DFT results

compound & symmetry & case & functional & work function [eV] & measured \\
\hline
LaYAg2 & Fm-3m & (110) surface, 13.0 Å thin film & SOGGA & 3.0 & - \\
2H-Au & - & (11-20) surface, 8.5 Å thin film & DFT (PBEsol) & 5.1 & Au (phase not stated): work function = 5.1 eV (measured in UHV) \\
YPdBi2 & P4/nmm & (100) surface, 4.6 Å thin film & vdW-DF3-opt2 & 4.3 & - \\
Fe3CoNi6 & P21/m & (010) surface, 4.0 Å film & DFT (PBEsol) & 5.1 & - \\
Hf2Co2In & P4/mbm & (100) surface, 10.6 Å film & DFT (PBEsol) & 3.7 & - \\
TiGe & Cmcm & (001) surface, 16.5 Å thin film & vdW-DF2 & 3.9 & - \\
Sc2ZrN3 & Immm & (001) surface, 9.5 Å thin film & DFT (PBEsol) & 2.4 & - \\
BaMg2Si2 & I4/mmm & (100) surface, 9.2 Å thin film & hybrid DFT (HSE06) & 3.0 & - \\
Y4IrAg3 & P4/mmm & (110) surface, 12.4 Å film & MVS & 3.4 & - \\
Mn5Ga6 & Immm & (001) surface, 5.9 Å film & DFT (r2SCAN) & 4.4 & - \\
Hf2Fe3Sn & P6_3/mmc & (10-10) surface, 4.4 Å thin film & DFT (PBEsol) & 3.9 & - \\
RhSn2 & I4/mcm & (101) surface, 10.6 Å thin film & HISS & 4.5 & - \\
Mn2Rh3Sb & P-3m1 & (11-20) surface, 8.7 Å film & DFT (PBEsol) & 4.7 & - \\
WPt2Ge3 & Pmc2_1 & (110) surface, 10.1 Å thin film & hybrid DFT (HSE06) & 4.7 & - \\
ZrNiSi & I4/mmm & (001) surface, 12.9 Å film & DFT (r2SCAN) & 2.9 & - \\
Sc4IrCu2Al & R-3m & (10-10) surface, 6.6 Å thin film & hybrid DFT (HSE06) & 3.5 & - \\